Computed values

DFT-HSE06 run on oxygen vacancy in amorphous indium–silicon oxide (In:Si atomic ratio 5:1) (remark: a learned potential made the glass; not checked against measurements) finished: site-to-site standard deviation of the minimum single-hop vacancy migration barrier, q = +2 = 0.43 eV
DFT-HSE06 run on interstitial H in amorphous In-Sb oxide (In:Sb = 5:1) (remark: a learned potential made the glass; not checked against measurements; in r2SCAN it would probably ionise first at some sites) finished: SD over sites of the lowest one-hop barrier, H moving among the metal atoms, q = -1 = 0.13 eV
DD-PBE0 run on F on O's site in amorphous In-Ga-Zn oxide (In:Ga:Zn = 1:3:6) (remark: a learned potential made the glass; not checked against measurements; a lower hop is often missed; one hop doesn't show how mobile it is) finished: standard deviation over sites of the lowest single-hop barrier for F migration, charge +1 = 0.56 eV
HISS run on oxygen vacancy in amorphous gallium–zinc oxide (Ga:Zn atomic ratio 1:1) (remark: a learned potential made the glass; not checked against measurements) finished: site-to-site standard deviation of the minimum single-hop vacancy migration barrier, q = +2 = 0.49 eV